Computed values

crystal & system & functional & remark & result \\
\hline
multilayer MoS2 with 4 layers in AbA–BcB–CbC–BaB registry & stacking written from the bottom layer up, anion sites capitalized & rev-vdW-DF2 with spin-orbit coupling & not checked against measurements & valence-band maximum (VBM) at Γ vs. vacuum above the slab -5.615 eV; layer 1 character of the valence-band maximum (bottom layer = 1) 7 %; layer 2 character of the valence-band maximum (bottom layer = 1) 33 %; layer 3 character of the valence-band maximum (bottom layer = 1) 44 %; layer 4 character of the valence-band maximum (bottom layer = 1) 16 %; EC − E_vac,top at 0.53 of the Γ→K path -4.643 eV \\
anti-aligned PtSe2 bilayer in the AbC AcB registry & out-of-plane pressure of 1 GPa, stacking labeled bottom to top, anions in uppercase & HSE06 on r2SCAN+rVV10 geometries & not checked against measurements & valence band maximum with respect to the top-side vacuum level, at 0.21 of the Γ→K distance -5.442 eV; layer 1 character of the valence-band maximum (bottom layer = 1) 52 %; layer 2 character of the valence-band maximum (bottom layer = 1) 48 %; CBM with respect to the top-surface vacuum level (at 0.50 of the distance from Γ to M) -4.342 eV; layer-resolved CBM weight (layer 1, numbered bottom to top) 45 %; layer-resolved CBM weight (layer 2, numbered bottom to top) 55 % \\
a 5-layer stack of WS2 in AbA BcB CaC AbA CaC stacking & sites lettered from the bottom, anions in capitals & DFT-LDA & not checked against measurements & Ev vs. top-surface vacuum level -5.260 eV; conduction band minimum relative to the top vacuum level -4.346 eV \\
3R-stacked bilayer WSe2 (AbA BcB) & out-of-plane pressure of 2 GPa, stacking labeled bottom to top, anions in uppercase & rev-vdW-DF2 with spin-orbit coupling & not checked against measurements & valence-band maximum (VBM) at Γ vs. vacuum above the slab -5.080 eV; layer 1 character of the valence-band maximum (bottom layer = 1) 46 %; layer 2 character of the valence-band maximum (bottom layer = 1) 54 %; EC − E_vac,top at 0.56 of the Γ→K path -4.031 eV; layer-resolved CBM weight (layer 1, numbered bottom to top) 63 %; layer-resolved CBM weight (layer 2, numbered bottom to top) 37 % \\
anti-aligned SnS2 bilayer in the AbC AcB registry & out-of-plane pressure of 1 GPa, stacking labeled bottom to top, anions in uppercase & HSE06 on r2SCAN+rVV10 geometries & not checked against measurements & VBM vs. upper vacuum level (at 0.32 of Γ→M) -7.363 eV; layer 1 character of the valence-band maximum (bottom layer = 1) 55 %; layer 2 character of the valence-band maximum (bottom layer = 1) 45 %; E_CBM(M) − E_vac (top side) -5.032 eV; layer-resolved CBM weight (layer 1, numbered bottom to top) 38 %; layer-resolved CBM weight (layer 2, numbered bottom to top) 62 % \\
bilayer of α-In2Se3 (fourfold side down) in AbBcA CaAbC stacking & stacking written from the bottom layer up, anion sites capitalized & rev-vdW-DF2 with spin-orbit coupling & not checked against measurements; rough, as the gap is nearly or fully closed; a layer's own planes slip at some shifts, so it may keep its form only by symmetry & valence band maximum with respect to the top-side vacuum level, at 0.04 of the Γ→K distance -6.454 eV; layer 1 character of the valence-band maximum (bottom layer = 1) 78 %; layer 2 character of the valence-band maximum (bottom layer = 1) 22 %; EC − E_vac,top at 0.04 of the Γ→K path -6.439 eV; layer-resolved CBM weight (layer 1, numbered bottom to top) 5 %; layer-resolved CBM weight (layer 2, numbered bottom to top) 95 % \\
bilayer InSe (parallel, AbbA BccB stacking) & strain: +2% biaxial, stacking order: bottom → top, anions: uppercase & HSE06 on r2SCAN+rVV10 geometries & not checked against measurements & valence band maximum with respect to the top-side vacuum level, at 0.15 of the Γ→K distance -6.041 eV; layer 1 character of the valence-band maximum (bottom layer = 1) 52 %; layer 2 character of the valence-band maximum (bottom layer = 1) 48 %; EC(Γ) − E_vac,top -4.546 eV; layer-resolved CBM weight (layer 1, numbered bottom to top) 47 %; layer-resolved CBM weight (layer 2, numbered bottom to top) 53 % \\
an SnS-type monolayer of GeS & at -4% biaxial strain, relaxed from a polar start & DFT-LDA & not checked against measurements & Ev vs. top-surface vacuum level -3.963 eV; conduction band minimum relative to the top vacuum level -3.460 eV \\
anti-aligned PtS2 bilayer in the AbC AcB registry & strain: -4% biaxial, stacking order: bottom → top, anions: uppercase & HSE06 on r2SCAN+rVV10 geometries & not checked against measurements & valence band maximum with respect to the top-side vacuum level, at 0.29 of the Γ→K distance -6.518 eV; layer 1 character of the valence-band maximum (bottom layer = 1) 55 %; layer 2 character of the valence-band maximum (bottom layer = 1) 45 %; EC − E_vac,top at 0.71 of the Γ→K path -4.449 eV; layer-resolved CBM weight (layer 1, numbered bottom to top) 30 %; layer-resolved CBM weight (layer 2, numbered bottom to top) 70 % \\
SnS-type phase of monolayer SnS & with -4% biaxial strain applied, after relaxing an initially polar structure & DFT (PBEsol) & not checked against measurements; it has no polar well & Ev vs. top-surface vacuum level -4.416 eV; conduction band minimum relative to the top vacuum level -3.269 eV \\
PtS2 (top)/GaS (bottom) bilayer with antiparallel alignment and AbbA CbA stacking & stacking listed bottom to top, anions in uppercase, layers strained to a common in-plane lattice constant & optB86b-vdW & not checked against measurements & Ev vs. top-surface vacuum level -6.178 eV; conduction band minimum relative to the top vacuum level -4.746 eV \\
a 5-layer stack of BN in Ab Ba Cb Ba Ab stacking & sites lettered from the bottom, anions in capitals & r2SCAN+rVV10 & not checked against measurements & valence band maximum with respect to the top-side vacuum level, at 0.95 of the Γ→K distance -6.019 eV; layer 1 character of the valence-band maximum (bottom layer = 1) 2 %; layer 2 character of the valence-band maximum (bottom layer = 1) 9 %; layer 3 character of the valence-band maximum (bottom layer = 1) 77 %; layer 4 character of the valence-band maximum (bottom layer = 1) 9 %; layer 5 character of the valence-band maximum (bottom layer = 1) 2 % \\
one-layer-thick CuInP2S6 sheet with a CuInP2S6-type crystal structure & under +4% biaxial strain, relaxed from a polar initial structure, polarization up & HSE06 on r2SCAN+rVV10 geometries & not checked against measurements & K-point valence band edge referenced to the upper vacuum level -6.651 eV; EC(Γ) − E_vac,top -4.301 eV \\
monolayer WS2 supported by a polar CuInP2Se6 monolayer & 2×2 WS2 on the Cu side of a 1×1 polar layer strained to match, P toward WS2 & HSE06 on r2SCAN+rVV10 geometries & not checked against measurements & valence band maximum relative to the vacuum above (at Γ in the supercell's folded zone) -5.980 eV; layer 1 character of the valence-band maximum (bottom layer = 1) 100 %; layer 2 character of the valence-band maximum (bottom layer = 1) 0.00 %; conduction band minimum relative to the vacuum above (at K in the supercell's folded zone) -3.799 eV; layer-resolved CBM weight (layer 1, numbered bottom to top) 0.00 %; layer-resolved CBM weight (layer 2, numbered bottom to top) 100 % \\
bilayer of α-In2Se3-type In2S3 (fourfold side up) on α-In2Se3-type In2S3 (fourfold side down) in AbBcA BcAaB stacking & stacking written from the bottom layer up, anion sites capitalized & r2SCAN+rVV10 & not checked against measurements & valence band maximum with respect to the top-side vacuum level, at 0.39 of the Γ→K distance -5.660 eV; layer 1 character of the valence-band maximum (bottom layer = 1) 50 %; layer 2 character of the valence-band maximum (bottom layer = 1) 50 %; EC(Γ) − E_vac,top -4.238 eV; layer-resolved CBM weight (layer 1, numbered bottom to top) 50 %; layer-resolved CBM weight (layer 2, numbered bottom to top) 50 % \\
ML SnTe (structure type: SnS) & +2% uniaxial armchair strain, no in-plane Poisson relaxation, optimization started from the polar phase & DFT-LDA & not checked against measurements & Ev vs. top-surface vacuum level -4.174 eV; conduction band minimum relative to the top vacuum level -3.701 eV \\